According to r²SCAN+rVV10 on rev-vdW-DF2 geometries, an ordered monolayer of the sulfonic acid C8H18O3S (R-SO3H → RSO3* + ½ H2, R = octyl) on adsorbate-free Ag(111) surface (surface density 3.97 molecules per nm², 2 in each cell) (remark: not checked against measurements) has a reaction energy per molecule (from the uncoated surface and the gas, negative if favourable) of -1.69 eV and a work function of the uncoated surface of 4.55 eV.